Compound; Space group; Case; Functional; Remark; Result
splitting of surface-bound AlH(Me-amd) into AlH and Me-amd adsorbates on the (0001) face of cobalt; -; Me-amd: N,N'-dimethylacetamidinate; rev-vdW-DF2; this method missed its lab check; reaction barrier measured from the adsorbed reactant 0.95 eV
interstitial O near the interface of HfO₂/SiO₂ on Si(001); -; 0.1 Å into the amorphous SiO2 from interface 2, the first interface of SiO2 with HfO2, bonded to 1 Hf + 1 O + 1 Si at charge 0, bonded to 1 Hf + 1 Si at charge -2; TASK; "one site in one model; one charge is only metastable; its depth differs with its charge; the same calculation in HSE06 missed its lab check"; (0/-1) charge transition level above the Si VBM -0.98 eV
α-aluminum oxide; No. 167; magnesium-for-aluminum substitution neighboring a gallium-for-aluminum substitution, charge +2, spin 3/2, about C1 symmetry, nucleus: O with 3 Al at 1.90 to 1.99 Å, 2.69 Å from the atom with the most spin, the higher in isotropic coupling's size of 2 such; r2SCAN on HSE06 geometries; -; "¹⁷O NQCC -10.9 MHz; local spin population from Voronoi analysis 0.724 electrons"
a single In adatom on 4H-SiC(0001), with one H on each top Si atom; -; unreacted with the surface; rev-vdW-DF2; the same calculation in r2SCAN+rVV10 missed its lab check; −E_ads, relative to the free atom (positive for stable adsorption) 0.41 eV